DFT results

## ZnFe8Nb3 (P3m1, trigonal), double counting: fixed, bands: pbesol, kelvin: 600
PBEsol+DMFT at 600 K with a fixed double counting, paramagnetic results
DMFT-calculated electronic gap of the paramagnet: 0.0 eV
DMFT mass renormalization: 1.70
DMFT Sommerfeld coefficient Cel/T per formula unit: 81.8 mJ/(mol K²)
largest long-time local moment (z component, paramagnetic DMFT): 0.65 μ_B
largest single-axis instantaneous local moment from dynamical mean-field theory: 1.89 μ_B

## Cd4CuO5 (I4/m, tetragonal)
r2SCAN+U results
mean atomic volume: 12.3 A^3/atom

## TiIn2CaO6 (P2_1, monoclinic)
r2SCAN meta-GGA results
calculated E_gap: 3.25 eV

## Mg3Cu5Cs3F24 (Cm, monoclinic)
r2SCAN+U results
modulus of elasticity in shear: 37 GPa
elastic modulus: 93 GPa